Computed values

At the r²SCAN level, Hf on Si's site near the interface of orthorhombic Hf0.5Zr0.5O2(100) on amorphous SiO2 (1.2 Å into the amorphous SiO2 from interface 2, at a site bonded to 4 O) (remark: one site in one model; a metastable level in HSE06; its rebonding leaves an atom further out short of a bond; involves a charge at which the stack's own anions bond to each other; the same calculation in HSE06 missed its lab check) shows a transition level above valence band of orthorhombic Hf0.5Zr0.5O2 (+2/+1) of 0.46 eV.

At the r²SCAN level, an O atom in an interstitial position near the boundary between orthorhombic Hf0.5Zr0.5O2(100) and amorphous Al2O3 (0.6 Å into the orthorhombic Hf0.5Zr0.5O2 from interface 1, bonded to 1 Hf + 1 O + 1 Zr at charge 0, bonded to 2 Al + 1 Hf + 1 Zr at charge -2) (remark: one site in one model; a metastable level in HSE06; the defect moves or rebonds away from this site; its depth differs with its charge; the same calculation in HSE06 missed its lab check) shows a transition level above valence band of orthorhombic Hf0.5Zr0.5O2 (-1/-2) of 1.29 eV.